Computed values

With DFT (r2SCAN), we obtain for rhombohedral Sn5Se2Te3 (R-3m) ([0001] axis strained uniaxially by -2.4%) an average transverse strain of 0.812 %. With PBE+D3(BJ), we obtain for hexagonal Mo3ReS6Se2 (P-6m2) ([1-100] axis strained uniaxially by +1%) an average transverse strain of -0.200 %.